Calculated properties

Ga2O3 in the amorphous phase, O atom (of a hydroxyl; neighbours Ga at 1.87 Å (which has 4 O), Ga at 1.98 Å (5 O); H at 0.967 Å; 0.97 Å from the defect) at interstitial H (charge +1; as a hydroxyl; nearest metals Ga at 2.4 Å, Ga at 2.4 Å, Ga at 2.8 Å, Ga at 3.0 Å and Ga at 3.3 Å)
functional: r²SCAN ΔSCF
remark: a learned potential made the glass; without the cell's charged background, about 0.2 eV higher per unit of positive charge
O 1s chemical shift in binding energy, referenced to the average of all O sites in the defect-free film: 1.73 eV

hydroxylated monoclinic HfO2(001), with 7.6 bridging OH per nm², O atom (in C7H12HfNO; bonded to H and Hf, and to Hf of the surface) of the adsorbed product of the step O-Hf(C5H5)(NMe2)2* + H2O → O-Hf(C5H5)(NMe2)(OH)* + HNMe2 (earlier: HfCp(NMe2)3 binds at O-H and loses NMe2 as HNMe2), coverage 0.95 per nm²
functional: HSE06 ΔSCF on r²SCAN+rVV10 geometries
remark: not checked against measurements; the product may have lower forms
O 1s CLS relative to O coordinated to 2 H in an isolated H2O molecule: -3.07 eV

amorphous HfO2 on amorphous Al2O3, O atom (bonded to 4 Hf at 2.11 to 2.83 Å; 4.6 Å from the defect's centre; 5.9 Å into the amorphous HfO2 from the interface) at an O vacancy (charge +2; 5.1 Å into the amorphous HfO2 from the interface) in a stack
functional: HSE06 ΔSCF
remark: atoms' shifts narrowly missed their lab check; one small model of the interface; includes a wider rearrangement of the stack
O 1s core-level shift with respect to the mean binding energy in the interior of a-HfO2 without the defect: 0.01 eV

m-ZrO2, Y_Zr-F_i complex, charge -2, atom: O with 2 Zr at 2.01 to 2.11 Å, 1 Y at 2.27 Å, 1 F at 2.35 Å and 1 O at 2.44 Å, 2.3 Å from the defect
functional: r²SCAN ΔSCF
remark: such values missed their lab check
O 1s core-level shift relative to the same site in the perfect crystal: -0.93 eV
O 1s core-level binding energy shift relative to the average over O sites in the perfect crystal: -1.15 eV
O 1s BE shift due to initial-state effects, relative to the same lattice site in the pristine bulk: -0.93 eV
final-state term of the O 1s CLS (referenced to the equivalent site in the defect-free bulk): 0.00 eV